Calculated properties

RhNb₃ [Pm3̄n], (001) biaxial strain, ε = +1.5% / r2SCAN-L / density of states within about 0.2 eV of the Fermi energy 0.749 states/eV per atom / strain energy E_s 9.598 meV atom⁻¹ / average in-plane stress (σ_xx + σ_yy)/2 (tensile > 0) 6.045 GPa
Sn₈PtCu [C222] / HISS / density of states within about 0.2 eV of the Fermi energy 0.305 states/eV per atom
Al₃Ga₂P₂N₃ [R3m] / HSE06 / density of states within about 0.2 eV of the Fermi energy 0.031 states/eV per atom
Cu₅Sr [F4̄3m] / AM05 / density of states within about 0.2 eV of the Fermi energy 0.574 states/eV per atom